First-principles data

NEVPT2 gives CaAl2O4 (P21/m) (ion: Cr3+, site: Al) a vertical excitation energy to the ⁴T2 state of Cr(III) of 2.23 eV and a ⁴A2→⁴T1(F) transition energy of Cr³⁺ of 3.29 eV.
r²SCANh gives TaCr11Si24 (F222) a maximum local magnetic moment of 0.36 μB and a saturation magnetization of 0.03 T.